Calculated properties

[DFT (r2SCAN)] TaMoO4(001) slab (space group P21/c, No. 14), 9.9 Å slab (remark: doubtful: the cells may differ in a second way, such as a distortion that only some of them made, so their differences needn't come from the stated change): electron affinity (EA) = 5.21 eV
[AM05] SnSi4C3Ge2 (space group Cm, No. 8): mean density of states in a window of roughly ±0.4 eV centred on EF = 0.194 states/eV per atom
[DFT-PBE] ZrB12 (space group Fm-3m), (001) surface, 11.1 Å film (remark: doubtful: it includes the strain energy of another functional's geometry): surface energy γ = 3.77 J/m²
[DFT (LDA)] InGa2P3 (space group I-4m2, No. 119): theoretical maximum bandgap in the neighbourhood of the Fermi energy = 0.905 eV, theoretical E_gap (HOMO-LUMO) = 0.905 eV